First-principles data

formula & symmetry & system & functional & film thickness t between the outermost non-hydrogen atom centers [Å] & smallest separation between two non-hydrogen atoms [Å] \\
\hline
4H-Ge & P63/mmc & (0001) surface, 13.3 Å film, hydrogen-capped & PBE & 10.71 & 2.480 \\
wurtzite SiGe & P63mc & (10-10) surface, 6.8 Å film, hydrogen-capped & PBEsol & 4.431 & 2.382 \\
diamond cubic Si & Fd-3m & (111) surface, 9.4 Å film, hydrogen-capped & PBEsol & 7.008 & 2.347 \\